First-principles data

When tricarbonyl(2,3-dimethylbutadiene)ruthenium adsorbed on a full inhibitor layer of butanethiol (bound by BuSH → C4H9S* + ½ H2; 6.1 per nm²), less one molecule per cell, on bare Cu(111) (1.48 nm² cell) is calculated with r²SCAN+rVV10, the nearest molecule-to-inhibitor H-H distance is 2.22 angstrom, the height of the precursor Ru atom above the topmost heavy atom of the undisturbed layer is 1.8 angstrom and the Bader charge of the adsorbate is -0.01 e. When the formation of [NbOF$_2$(OH)(H$_2$O)$_2$] and H$_2$O from [NbOF(OH)$_2$(H$_2$O)$_2$] and HF in aqueous solution is calculated with PBE0-D3(BJ)/SMD//B3LYP-D4 with 12 explicit outer waters (remark: not checked against measurements, and ωB97M-V/SMD's mean absolute error on binding constants is 1.8 log units), the log_10 K (25 °C) is 2.9. When aqueous-phase [OsO$_4$] (tetrahedral, singlet) is calculated with ωB97M-V/SMD//B3LYP-D4 with no outer waters, the IAO net charge q(Os) is 2.40 e and the mean q$_{IAO}$ per oxo ligand is -0.60 e. We ran B3LYP-D4/C-PCM on the first transition state in the aqueous cleavage of the Si-Si bond of SiH2(OH)-SiH2PH2 (a cluster model of phosphorus-doped silicon) by HF2⁻ (3 further explicit waters, etchant at 1 mol/L, associative path; at this point: Si-F forms and 2 H transfers) and found that its r(Si–Si_leaving) is 2.345 angstrom, its abs(ν$_{imag}$) is 149 1/cm, its r(Si–F, forming) is 2.259 angstrom and its entering group–reaction centre–leaving group angle is 76 degrees.